## AlGeTe3 (space group P-31m, #162)
HSE06 results
calculated direct band gap: 1.759 eV

## MgS2 (space group Pnnm, #58)
HISS+SOC results
calculated direct band gap: 3.680 eV

## Sc2HfZrN2O4 (space group C2)
HSE06 results
calculated direct band gap: 3.933 eV

## MgCdZn2Se4 (space group P-42m)
r2SCAN results
calculated direct band gap: 1.885 eV

## MgScIrPb (space group F-43m, #216)
rSCAN results
calculated direct band gap: 0.497 eV

## ordered Ga0.75Al0.25As0.75Sb0.25 (space group Amm2, #38)
r²SCAN0 results
remark: doubtful: differences from other cells or methods may come from unequal k-meshes, smearings or other settings
calculated direct band gap: 1.902 eV

## RbCdBiF6 (space group P312, #149)
r²SCAN0 results
calculated direct band gap: 7.183 eV

## InS (space group R-3m, #166)
optB88-vdW results
calculated direct band gap: 0.660 eV
experiment: InS (β, orthorhombic): smallest direct gap = 2.58 eV

## ordered Al0.5In0.5SiS3 (space group Cm, #8), +1.2% strain applied along the [100] axis
HSE06+D3(BJ) results
calculated direct band gap: 2.469 eV
E(ε) − E(0): 0.398 meV per atom
σ_uniaxial (tensile > 0): 0.512 GPa

## Ca3Zn3S5Se (space group P3m1, #156)
r²SCAN+D3(BJ) results
calculated direct band gap: 2.204 eV

## ordered In0.5Al0.5Cl3 (space group C2, #5), (001) in-plane biaxial strain of -0.5%
HSE06+D3 results
calculated direct band gap: 5.449 eV
E(ε) − E(0): 0.408 meV per atom
⟨σ∥⟩ (tension positive): -0.387 GPa

## CaTe2 (space group I4/mcm, #140)
r²SCAN-L results
calculated direct band gap: 1.415 eV

## Cs3NbSeTe3 (space group R3m, #160)
r²SCAN+D3(BJ) results
calculated direct band gap: 1.703 eV

## SrCd2F6 (space group P-31m, #162)
HSE06 results
calculated direct band gap: 6.458 eV

## CdAlSiN3 (space group P21), +3% biaxial strain in the (100) plane, other dimensions held
HSEsol results
calculated direct band gap: 3.801 eV
E(ε) − E(0): 29.25 meV per atom
⟨σ∥⟩ (tension positive): 13.27 GPa

## NaZnP (space group P63/mmc)
LDA results
calculated direct band gap: 1.214 eV